At the PBEsol level, LuInO3 (R3c) (on the lattice of LuBiO3) shows a B0 of 83 GPa.
At the r2SCAN level, plutonium monosilicide (Pnma) (remark: doubtful) shows a B0 of 78 GPa.
At the PBEsol level, Mn2Ti3GaS8 (R-3m) (remark: not the ground state) shows a B0 of 83 GPa.
According to MACE-MPA-0 (machine-learned potential), ordered In0.75Ga0.25As0.75Sb0.25 (Amm2) (lattice fixed to that of In3GaP3Sb) has a B0 of 73 GPa.